First-principles data

We ran r²SCAN+rVV10 on C9H24Ga2N2 (P2/c) and found that its me* (DOS) is 0.71 mₑ, its effective density of states at the conduction band edge at 300 K is 1.5e+19 cm^-3, its energy separation to the next conduction band is 0.58 eV, its effective mass of a hole (m*h) is 10 mₑ, its hole density-of-states effective mass is 9.3 mₑ and its effective valence band density of states (300 K) is 7.1e+20 cm^-3.
When RaFeRuO6 (P312) is calculated with r²SCAN+U, the me* (DOS) is 7.4 mₑ, the effective density of states at the conduction band edge at 300 K is 5.1e+20 cm^-3, the ΔE to next CB (same spin) is 0.27 eV, the effective mass of a hole (m*h) is 1.8 mₑ, the hole density-of-states effective mass is 3.6 mₑ and the effective valence band density of states (300 K) is 1.7e+20 cm^-3.
When LiPO2F2 (lithium phosphorodifluoridate) (C2/c) is calculated with r²SCAN, the me* (DOS) is 0.66 mₑ, the effective density of states at the conduction band edge at 300 K is 1.4e+19 cm^-3, the energy separation to the next conduction band is 1.26 eV, the effective mass of a hole (m*h) is 29 mₑ, the hole density-of-states effective mass is 17 mₑ and the effective valence band density of states (300 K) is 1.7e+21 cm^-3.
When C13H17NO2S (P-1) is calculated with r²SCAN+rVV10, the me* (DOS) is 9.6 mₑ, the effective density of states at the conduction band edge at 300 K is 7.5e+20 cm^-3, the energy separation to the next conduction band is 0.05 eV, the effective mass of a hole (m*h) is 22 mₑ, the hole density-of-states effective mass is 14 mₑ and the effective valence band density of states (300 K) is 1.3e+21 cm^-3.